Computed values

Formula	Symmetry	Case	Theory	Remark	Result
CsNiRhCl$_{6}$	P$\bar{3}$1m	sheared by +4.5% between the [11$\bar{2}$0] and [1$\bar{1}$00] axes	PBEsol+DMFT	-	largest lasting moment of a d shell in the paramagnet 1.821 μB; largest instantaneous moment of a d shell 1.867 μB
Fe$_{3}$GaN	Cmcm	-	PBEsol+DMFT	-	largest lasting moment of a d shell in the paramagnet 1.708 μB; largest instantaneous moment of a d shell 2.296 μB; mass enhancement of the quasiparticles 3.482
Na$_{2}$SiMoN$_{4}$	I$\bar{4}$	biaxial ε$_{∥}$ = +3%, (001) plane	PBEsol+DMFT	-	largest lasting moment of a d shell in the paramagnet 0.052 μB; largest instantaneous moment of a d shell 1.653 μB
AgMnTe$_{2}$	R3m	-	PBEsol+DMFT	not the ground state	largest lasting moment of a d shell in the paramagnet 3.743 μB; largest instantaneous moment of a d shell 3.870 μB
TaRh2Al	P4/mmm	-3% uniaxial strain along [110]	PBEsol+DMFT	-	largest lasting moment of a d shell in the paramagnet 0.000 μB; largest instantaneous moment of a d shell 1.185 μB; mass enhancement of the quasiparticles 1.041
Ru$_{3}$MoN$_{2}$	P3m1	-	PBEsol+DMFT	-	largest lasting moment of a d shell in the paramagnet 0.153 μB; largest instantaneous moment of a d shell 1.748 μB; mass enhancement of the quasiparticles 1.183
L10 NiPt	P4/mmm	-	PBEsol+DMFT	-	largest lasting moment of a d shell in the paramagnet 0.324 μB; largest instantaneous moment of a d shell 1.065 μB; mass enhancement of the quasiparticles 1.637
Ba$_{2}$MnSe$_{4}$	Fmmm	-3% [100] uniaxial strain	PBEsol+DMFT	not the ground state	largest lasting moment of a d shell in the paramagnet 3.445 μB; largest instantaneous moment of a d shell 3.634 μB
Hf$_{2}$Ti$_{4}$NiSb	Pm	ε$_{biax}$ = +1.6% in the (100) plane, all other strains zero	PBEsol+DMFT	-	largest lasting moment of a d shell in the paramagnet 0.220 μB; largest instantaneous moment of a d shell 1.681 μB; mass enhancement of the quasiparticles 1.198
Ba$_{3}$Nb$_{2}$SnO$_{9}$	P$\bar{3}$m1	biaxial ε$_{∥}$ = -2%, (10$\bar{1}$0) plane	PBEsol+DMFT	-	largest lasting moment of a d shell in the paramagnet 0.353 μB; largest instantaneous moment of a d shell 1.496 μB; mass enhancement of the quasiparticles 1.381
MnCo$_{2}$In	Fm$\bar{3}$m	-	PBEsol+DMFT	-	largest lasting moment of a d shell in the paramagnet 3.588 μB; largest instantaneous moment of a d shell 3.741 μB
Co$_{7}$Pb	I4/mmm	-	PBEsol+DMFT	-	largest lasting moment of a d shell in the paramagnet 0.799 μB; largest instantaneous moment of a d shell 1.617 μB; mass enhancement of the quasiparticles 2.326